Within DFT (PBE), a (11-20)-oriented nickel trialuminide surface (No. 166) (7.2 Å thin film) is found to have a surface energy γ of 1.2 J m-2.
Within DFT (PBE), a (101)-oriented rutile titanium dioxide surface (7.5 Å thin film) is found to have an electron affinity χ of 4.6 eV. Experiment gives TiO2 (rutile, P42/mnm) an electron affinity of 3.9 eV (approximate).
A (11-20) slab of Al-Co compound AlCo (No. 187) (5.4 Å thin film) was studied in DFT (PBEsol), where its electronic density of states near the Fermi level (within about 0.2 eV) equals 0.931 states/eV per atom, its spin polarization near EF equals -38.19 % and its largest on-site spin moment equals 0.981 μ_B.
In substituting for Li in LiAuSn2 (P-3m1) (1 in 9) was studied in DFT-LDA, where its electronic density of states near the Fermi level (within about 0.4 eV) equals 0.327 states/eV per atom.
Within PET-OMat-S (machine-learned potential), ordered GaAs0.2Sb0.8 (No. 8) is found to have a wavenumber of the lowest-lying optical phonon at the Brillouin zone centre (negative if imaginary) of 49.67 1/cm.
Within DFT (PBEsol), the (11-20) surface of TiNbC (P3m1) (6.1 Å film) is found to have an E_vac − EF of 3.4 eV.
Within DFT-LDA, InAlSeTe (No. 6) is found to have a cell volume per atom of 29 A^3/atom.
Within DFT (PBE), a neutral H interstitial in TaW3Si8 (C2/m) (36-atom cell) is found to have a displacement d_max of the most displaced host atom of 0.130 Å.
Si2CN4 (No. 41) was studied in non-SCC DFTB (tight binding), where its cell volume per atom equals 12 A^3/atom.
ZnCd2F2Br4 (No. 139) was studied in r2SCAN meta-GGA (remark: doubtful: it includes the strain energy of another functional's geometry), where its energy of mixing ΔE_mix (reference states: Cd3F2Br4 and Zn3F2Br4, both in space group I4/mmm) equals 21.23 meV atom⁻¹.
Within DFT (PBE), a (10-10)-oriented In6PSb5 surface (No. 164) (3.7 Å thin film) is found to have an E_vac − EF of 4.3 eV.
Within rev-vdW-DF2, a sheet of CoSO (P3m1) (2 layers) (remark: doubtful) is found to have an E_vac − EF of 5.7 eV.
Within PET-OMat-S (machine-learned potential), the Y-Ni-Pt compound YNiPt4 (No. 65) is found to have a vt (polycrystal) of 2.135 km s⁻¹ and a Debye temperature from elastic constants of 275.3 K.
A free-standing 2D crystal of Sc2Ge2Se5 (No. 164) (1 monolayer) was studied in rVV10, where its formation energy per atom equals -1.0 eV/atom.
A sheet of Ge2PBr (Pmn21) (1 layer) was studied in rev-vdW-DF2, where its average electron effective mass equals 0.19 m_0.
A (010) slab of cadmium mercury zinc selenide (CdHg4ZnSe6) (No. 8) (12.8 Å thin film) was studied in r2SCAN meta-GGA (remark: doubtful: it includes the strain energy of another functional's geometry), where its surface energy γ equals 0.2 J m-2.
A (110) slab of lead tin selenide (PbSn4Se5) (No. 139) (12.0 Å thin film) was studied in DFT (PBE) (remark: doubtful: it includes the strain energy of another functional's geometry), where its surface energy γ equals 0.1 J m-2.
Within DFT (PBE), the (100) surface of VWN2 (Imm2) (4.2 Å film) is found to have a surface energy γ of 2.7 J m-2.
a (11-20)-oriented MgCdAsCl surface (No. 156) (8.8 Å thin film) was studied in PBEsol+D3 (remark: doubtful: the cells may differ in a second way, such as a distortion that only some of them made, so their differences needn't come from the stated change), where its VBM depth below vacuum equals 5.4 eV.
Within PW91, the Ti-In-Ga-Sn compound Ti12In2GaSn (No. 187) (remark: doubtful: it includes the strain energy of another functional's geometry) is found to have a formation energy per atom of -0.2 eV/atom.
A copper substitutional on nickel in half-Heusler NiMnSb (No. 216) (with 12.5% copper) was studied in PW91 (remark: doubtful: the average over energy may be far from the value at the Fermi level itself, and can even change the other way), where its spin polarization near EF equals 68.95 %.
Within DFT (PBE), a (11-20)-oriented cesium oxide surface (No. 166) (10.7 Å thin film) is found to have a surface energy γ of 0.1 J m-2.
Ta6AsP5 (No. 189) was studied in PET-OMAD-S (machine-learned potential), where its cell volume per atom equals 16 A^3/atom.
Within DFT (PBE), a (001)-oriented tantalum surface (No. 229) (11.5 Å thin film) is found to have an electronic density of states near the Fermi level (within about 0.2 eV) of 1.064 states/eV per atom.